DFT results

## rhombohedral Al2O3 (space group R-3), shear strain of +3% between the [1-100] and [0001] directions
GGA-PBEsol results
mean NN distance: 1.856 Å
shortest bond length from O to its first coordination sphere: 1.842 Å
longest O bond length in the first coordination shell: 2.032 Å

## rhombohedral Na2HCl (space group R-3m), -2.4% biaxial strain parallel to (0001), zero out-of-plane strain
GGA-PBEsol results
mean NN distance: 2.542 Å
shortest bond length from H to its first coordination sphere: 2.487 Å
longest H bond length in the first coordination shell: 2.487 Å

## trigonal ordered AlP0.5As0.5 (space group P3m1), +3% biaxial strain parallel to (0001), zero out-of-plane strain
GGA-PBE results
mean NN distance: 2.452 Å
shortest bond length from As to its first coordination sphere: 2.505 Å
longest As bond length in the first coordination shell: 2.513 Å

## Sn3Pb2Si (space group P3m1), on the lattice of Sn3Ge2Si
GGA-PBEsol results
mean NN distance: 2.580 Å
mean distance between the lead site and the 4 closest atoms: 2.668 Å